Simulation summary

Q: What does HSE06 give for a Ga vacancy near the interface of Al2O3 on GaN(0001) (in GaN, 6.1 Å from interface 1 (GaN (0001), Ga face, against Al2O3), 4 N neighbours) (remark: one site in one model; this method missed its lab check)?
A: The vertical transition level relative to the valence band maximum of GaN, q = 0 → -1 is 2.04 eV, the E(q = -1, geometry of q = 0) − E(q = -1, relaxed geometry) is 0.62 eV, the vertical transition level relative to the valence band maximum of GaN, q = -1 → 0 is 0.91 eV, the E(q = 0, geometry of q = -1) − E(q = 0, relaxed geometry) is 0.50 eV and the mass-weighted displacement ΔQ between charge states 0 and -1 is 1.9 amu^½ Å.

Q: What does HSE06 give for interstitial H near the interface of pseudomorphic Al0.25Ga0.75N on GaN(0001) (2.5 Å into the Al0.25Ga0.75N from interface 1, the Ga face, (0001), of GaN against Al0.25Ga0.75N, bonded to 1 N at charge +1, bonded to 3 Ga at charge -1) (remark: one site in one model; one charge is only metastable; this method missed its lab check; includes rebonding)?
A: The vertical transition level relative to the valence band maximum of GaN, q = 0 → +1 is 0.08 eV, the E(q = +1, geometry of q = 0) − E(q = +1, relaxed geometry) is 3.50 eV and the mass-weighted displacement ΔQ between charge states +1 and 0 is 5.9 amu^½ Å.

Task: estimate the HSE06 result for a near-interface Si dangling bond backed by three N, Si3N4 on the polar faces of GaN (a-Si3N4/GaN(000-1) N-face, interface 2, 5.1 Å into the a-Si3N4) (remark: one site in one model; this method missed its lab check).
Answer: vertical transition level relative to the valence band maximum of GaN, q = +1 → 0 3.19 eV, E(q = 0, geometry of q = +1) − E(q = 0, relaxed geometry) 1.59 eV, vertical transition level relative to the valence band maximum of GaN, q = 0 → +1 0.49 eV, E(q = +1, geometry of q = 0) − E(q = +1, relaxed geometry) 1.10 eV and mass-weighted displacement ΔQ between charge states +1 and 0 2.4 amu^½ Å